Mo₇Nb in No. 123, tungsten-on-molybdenum substitution (W_Mo) (site 1 of 4), 1 in 28 by GAM -> density of states within about 0.4 eV of the Fermi level 0.532 states/eV per atom